Computed values

| Compound | Space group | Functional | Net moment [μB/atom] |
|---|---|---|---|
| K2TlBi2F10 | P4/mbm | r2SCAN | 0.00 |